DFT results

compound; case; theory; remark; ΔQ (-1/-2) [amu^½ Å]; maximum displacement of any atom between the q = -1 and q = -2 geometries [angstrom]
sapphire (Al2O3); platinum interstitial, net magnetization 1 μB (q = -1), 0 μB (q = -2), metastable geometry for q = -2; HISS; one charge is never the lowest (negative U); 4.71; 0.59